Calculated properties

Q: What does r2SCAN+rVV10 shifted to the HSE06 gap give for Cs3HI2 [P-3m1, No. 164]?
A: The onset of direct absorption at 1 per μm is 4.21 eV, the computed onset above band gap is 0.17 eV, the onset of direct absorption at 10 per μm is 4.62 eV, the direct absorption at 589 nm is 0.00 per μm and the efficiency of an ideal solar cell 0.5 μm thick by direct absorption is 0.0 %.

Task: estimate the r2SCAN shifted to the HSE06 gap result for LaNbO6Ti [Pna21, No. 33].
Answer: onset of direct absorption at 1 per μm 4.53 eV, computed onset above band gap 0.08 eV, onset of direct absorption at 10 per μm 4.70 eV, direct absorption at 589 nm 0.00 per μm and efficiency of an ideal solar cell 0.5 μm thick by direct absorption 0.0 %

Q: What does r2SCAN shifted to the HSE06 gap give for GaS [Pnnm]?
A: The onset of direct absorption at 1 per μm is 2.93 eV, the computed onset above band gap is 0.28 eV, the onset of direct absorption at 10 per μm is 3.40 eV, the direct absorption at 589 nm is 0.00 per μm and the efficiency of an ideal solar cell 0.5 μm thick by direct absorption is 4.8 %.

Task: estimate the r2SCAN+rVV10 shifted to the HSE06 gap result for KCmGeS4 [P21, No. 4].
Answer: onset of direct absorption at 1 per μm 3.68 eV, computed onset above band gap 0.24 eV, onset of direct absorption at 10 per μm 3.94 eV, direct absorption at 589 nm 0.00 per μm and efficiency of an ideal solar cell 0.5 μm thick by direct absorption 0.8 %

Task: estimate the r2SCAN shifted to the HSE06 gap result for NaAlH4 (sodium aluminium hydride) [Cmcm, No. 63].
Answer: onset of direct absorption at 1 per μm 6.49 eV, computed onset above band gap 0.46 eV, onset of direct absorption at 10 per μm 6.66 eV, direct absorption at 589 nm 0.00 per μm and efficiency of an ideal solar cell 0.5 μm thick by direct absorption 0.0 %

Task: estimate the r2SCAN shifted to the HSE06 gap result for S3ScTb [Pnma, No. 62] (remark: 4f levels left out).
Answer: onset of direct absorption at 1 per μm 3.08 eV, computed onset above band gap 0.32 eV, onset of direct absorption at 10 per μm 3.32 eV, direct absorption at 589 nm 0.00 per μm and efficiency of an ideal solar cell 0.5 μm thick by direct absorption 3.7 %

Q: What does r2SCAN+U+rVV10 shifted to the HSE06 gap give for CdCl6FeTl2 [P4mm, No. 99]?
A: The onset of direct absorption at 1 per μm is 4.34 eV, the computed onset above band gap is 1.34 eV, the onset of direct absorption at 10 per μm is 4.67 eV, the direct absorption at 589 nm is 0.00 per μm and the efficiency of an ideal solar cell 0.5 μm thick by direct absorption is 0.1 %.

Q: What does r2SCAN shifted to the HSE06 gap give for Li2O2 (dilithium peroxide) [P-6m2, No. 187]?
A: The onset of direct absorption at 1 per μm is 4.60 eV, the computed onset above band gap is 0.68 eV, the onset of direct absorption at 10 per μm is 8.43 eV, the direct absorption at 589 nm is 0.00 per μm and the efficiency of an ideal solar cell 0.5 μm thick by direct absorption is 0.0 %.

Task: estimate the r2SCAN shifted to the HSE06 gap result for K3La3O8Pu [R-3m, No. 166].
Answer: onset of direct absorption at 1 per μm 3.41 eV, computed onset above band gap 0.26 eV, onset of direct absorption at 10 per μm 5.45 eV, direct absorption at 589 nm 0.00 per μm and efficiency of an ideal solar cell 0.5 μm thick by direct absorption 1.0 %

Q: What does r2SCAN shifted to the HSE06 gap give for Nb3O13Sb3 [Cm, No. 8]?
A: The onset of direct absorption at 1 per μm is 4.07 eV, the computed onset above band gap is 0.17 eV, the onset of direct absorption at 10 per μm is 4.23 eV, the direct absorption at 589 nm is 0.00 per μm and the efficiency of an ideal solar cell 0.5 μm thick by direct absorption is 0.0 %.

Task: estimate the r2SCAN+rVV10 shifted to the HSE06 gap result for Br6RbScTl2 [R-3, No. 148].
Answer: onset of direct absorption at 1 per μm 4.24 eV, computed onset above band gap 0.04 eV, onset of direct absorption at 10 per μm 4.43 eV, direct absorption at 589 nm 0.00 per μm and efficiency of an ideal solar cell 0.5 μm thick by direct absorption 0.0 %

Q: What does r2SCAN+rVV10 shifted to the HSE06 gap give for C9H18N2O3S [P-1, No. 2]?
A: The onset of direct absorption at 1 per μm is 6.29 eV, the computed onset above band gap is 0.41 eV, the onset of direct absorption at 10 per μm is 6.36 eV, the direct absorption at 589 nm is 0.00 per μm and the efficiency of an ideal solar cell 0.5 μm thick by direct absorption is 0.0 %.

Q: What does r2SCAN shifted to the HSE06 gap with spin–orbit coupling give for NaAt·2H2O [P-1, No. 2]?
A: The onset of direct absorption at 1 per μm is 3.41 eV, the computed onset above band gap is 0.08 eV, the onset of direct absorption at 10 per μm is 4.36 eV, the direct absorption at 589 nm is 0.00 per μm and the efficiency of an ideal solar cell 0.5 μm thick by direct absorption is 1.7 %.

Q: What does r2SCAN shifted to the HSE06 gap give for F8PbSrZn2 [I-4, No. 82]?
A: The onset of direct absorption at 1 per μm is 6.56 eV, the computed onset above band gap is 0.01 eV, the onset of direct absorption at 10 per μm is 6.69 eV, the direct absorption at 589 nm is 0.00 per μm and the efficiency of an ideal solar cell 0.5 μm thick by direct absorption is 0.0 %.

Task: estimate the r2SCAN shifted to the HSE06 gap with spin–orbit coupling result for FrI2Rb [R-3m, No. 166].
Answer: onset of direct absorption at 1 per μm 4.40 eV, computed onset above band gap 0.03 eV, onset of direct absorption at 10 per μm 5.24 eV, direct absorption at 589 nm 0.00 per μm and efficiency of an ideal solar cell 0.5 μm thick by direct absorption 0.0 %

Task: estimate the r2SCAN shifted to the HSE06 gap with spin–orbit coupling result for K2O6Sr2U [C2/m, No. 12].
Answer: onset of direct absorption at 1 per μm 4.38 eV, computed onset above band gap 0.46 eV, onset of direct absorption at 10 per μm 5.35 eV, direct absorption at 589 nm 0.00 per μm and efficiency of an ideal solar cell 0.5 μm thick by direct absorption 0.0 %

Task: estimate the r2SCAN+rVV10 shifted to the HSE06 gap result for Cl6KNa2Sc [R3, No. 146].
Answer: onset of direct absorption at 1 per μm 5.81 eV, computed onset above band gap 0.01 eV, onset of direct absorption at 10 per μm 5.83 eV, direct absorption at 589 nm 0.00 per μm and efficiency of an ideal solar cell 0.5 μm thick by direct absorption 0.0 %

Q: What does r2SCAN shifted to the HSE06 gap give for Bi2NpO6 [Pnnm]?
A: The onset of direct absorption at 1 per μm is 3.53 eV, the computed onset above band gap is 0.61 eV, the onset of direct absorption at 10 per μm is 3.69 eV, the direct absorption at 589 nm is 0.00 per μm and the efficiency of an ideal solar cell 0.5 μm thick by direct absorption is 1.7 %.

Q: What does r2SCAN+U+rVV10 shifted to the HSE06 gap give for Cl8Pb2RbV [P2/m, No. 10]?
A: The onset of direct absorption at 1 per μm is 2.91 eV, the computed onset above band gap is 0.05 eV, the onset of direct absorption at 10 per μm is 4.73 eV, the direct absorption at 589 nm is 0.00 per μm and the efficiency of an ideal solar cell 0.5 μm thick by direct absorption is 2.9 %.

Q: What does r2SCAN shifted to the HSE06 gap give for K4Mo2O6S2·3H2O [C2/c, No. 15]?
A: The onset of direct absorption at 1 per μm is 4.42 eV, the computed onset above band gap is 0.04 eV, the onset of direct absorption at 10 per μm is 4.53 eV, the direct absorption at 589 nm is 0.00 per μm and the efficiency of an ideal solar cell 0.5 μm thick by direct absorption is 0.0 %.

Task: estimate the r2SCAN+rVV10 shifted to the HSE06 gap result for C12H16ClN3O2S [P-1, No. 2].
Answer: onset of direct absorption at 1 per μm 4.31 eV, computed onset above band gap 0.10 eV, onset of direct absorption at 10 per μm 4.41 eV, direct absorption at 589 nm 0.00 per μm and efficiency of an ideal solar cell 0.5 μm thick by direct absorption 0.0 %

Q: What does r2SCAN shifted to the HSE06 gap give for KNbV2O8 [Pnma]?
A: The onset of direct absorption at 1 per μm is 4.04 eV, the computed onset above band gap is 0.10 eV, the onset of direct absorption at 10 per μm is 4.21 eV, the direct absorption at 589 nm is 0.00 per μm and the efficiency of an ideal solar cell 0.5 μm thick by direct absorption is 0.0 %.

Task: estimate the r2SCAN+rVV10 shifted to the HSE06 gap result for C3H4N6O [P21/c].
Answer: onset of direct absorption at 1 per μm 4.37 eV, computed onset above band gap 0.17 eV, onset of direct absorption at 10 per μm 4.49 eV, direct absorption at 589 nm 0.00 per μm and efficiency of an ideal solar cell 0.5 μm thick by direct absorption 0.0 %

Task: estimate the r2SCAN+rVV10 shifted to the HSE06 gap result for Br5CaGeK [C2/c, No. 15].
Answer: onset of direct absorption at 1 per μm 4.13 eV, computed onset above band gap 0.09 eV, onset of direct absorption at 10 per μm 4.29 eV, direct absorption at 589 nm 0.00 per μm and efficiency of an ideal solar cell 0.5 μm thick by direct absorption 0.0 %